Computed values

C (space group Fd3̄m, #227), 1/2[11̄0](111) slip, shuffle-set slip, in-plane biaxial strain of −2% (negative = compressive) by r2SCAN meta-GGA (remark: not checked against measurements) => unstable stacking fault energy (also relaxed sideways) 9059 mJ/m², fraction of the slip at the energy's maximum (also relaxed sideways) 0.5
freestanding ZrO₂ membrane with (010) faces and 2 cation layers, derived from the polar oIII polymorph (Pca2_1), top and bottom surfaces each losing 2 O per 27 Å² cell and gaining 2 F per O lost, polar direction c by HSE06 on r²SCAN+rVV10 geometries (remark: not checked against measurements; the film left that phase as it relaxed, and what it became depends on the search; rough, as the bare film leaves this phase) => energy change from the bare film (per O replaced by 2 F, taking up HF and giving off H2O, negative if favorable) -2.190 eV
decomposition of adsorbed Mo(NH₂)F₃ to adsorbed MoF₃ and NH₂ over the Mo/N-terminated (001) surface of β-Mo₂N by harmonic transition-state theory on r²SCAN+rVV10//rev-vdW-DF2 (remark: the same calculation in rev-vdW-DF2 missed its lab check on barriers; may include the slab's own magnetism) => log10 of the forward rate constant in s⁻¹ (200 °C) -2.6, log10 of the forward rate constant in s⁻¹ (300 °C) 0.2, log10 of the forward rate constant in s⁻¹ (400 °C) 2.2
Si(110), with one H on each top Si atom, etch step (*Si)(*SiH)2Si(OH) + H2O(g) → (*SiH)2Si(OH)2 + *SiH (H2O breaking the Si-Si back bond), 1.25 nm² cell by rev-vdW-DF2//r²SCAN+rVV10 (remark: not checked against measurements) => adsorption energy before reaction (negative if bound) -0.38 eV, reaction energy (from the separated reactants to the product) -0.44 eV
AlMgSi (space group Pnma, #62) by r²SCAN+SOC (remark: not checked against measurements) => ballistic conductance per area (across the (001) plane) 0.566 ×10¹⁵ S/m², ballistic conductance per area (across the (100) plane) 0.274 ×10¹⁵ S/m², ballistic conductance per area (across the (010) plane) 0.658 ×10¹⁵ S/m², ballistic conductance per area (across the (110) plane) 0.580 ×10¹⁵ S/m², ballistic conductance per area (across the (101) plane) 0.409 ×10¹⁵ S/m², ballistic conductance per area (across the (011) plane) 0.622 ×10¹⁵ S/m²
free pair of neutral beryllium and osmium atoms, collision: head-on, energy: CM frame, electronic state: lowest found by scalar-relativistic PBE0 (remark: not checked against measurements) => distance of closest approach (at 300 eV) 0.581 Å, distance of closest approach (at 1000 eV) 0.3893 Å, distance of closest approach (at 3000 eV) 0.2492 Å
Pt(MeCp)Me3 adsorbed on amorphous Al2O3 with 7.2 F per nm², molecular adsorbate, areal density 0.90 nm⁻² by HSE06-D3//r²SCAN+rVV10 (remark: not checked against measurements; one small patch, and a learned potential made the glass; the surface is metastable, as it has a lower form) => adsorption energy (negative if bound) -1.21 eV
near-interface Si dangling bond with two C and one N back-bonds at nitrided SiO₂ on 4H-SiC(112̄0), 0.6 Å into the 4H-SiC from interface 2, total charge 0, reaction: Si• + H2 → Si-H + H by LC-ωPBE (remark: one path at one site in one model; a doubtful saddle; no saddle lies above both ends; the same calculation in HSE06 missed its lab check) => energy of the transition state relative to the neutral dangling bond alone and H2 in the gas 0.87 eV